Simulation summary

compound  symmetry  functional  remark  result
In3Al2GaN6  C2/m  PET-OMat-S (machine-learned potential)  -  formation energy -0.19 eV/atom
Mg2ZnSi  Amm2  LDA  -  volume 17.9 Å³/atom
La2ZnHgHf2As6  Pm, monoclinic  r2SCAN  -  mean distance from Zn to its 6 nearest neighbours 2.719 Å; mean distance from Hg to its 6 nearest neighbours 2.750 Å
RbGeO6I  P312, trigonal  PBEsol+D3(BJ)  -  static dielectric constant 7.2
Sr2CaInO  P4/mmm, tetragonal  MACE-MPA-0 (machine-learned potential)  without LO-TO splitting  highest zone-center phonon 251 cm-1
AgGeP  R3m  PET-OMat-S+D3(BJ) (machine-learned potential)  -  elastic constant C44 3.82 GPa; Poisson's ratio (Hill average) 0.348
dilithium hexafluorozirconate  P-31m, trigonal  G0W0+BSE  -  binding energy of the lowest direct exciton 3.477 eV; energy of the lowest bright exciton 8.245 eV; refractive index at 589 nm with excitons 1.492
SrMgIn2Al  I-4m2, tetragonal  PET-OMAD-S (machine-learned potential)  -  formation energy -0.29 eV/atom